Simulation summary

Q: What does DFT (PBEsol) give for tungsten diarsenide (Cmc2_1) ([001] axis strained uniaxially by -1.5%)?
A: The volume is 17 Å^3/atom.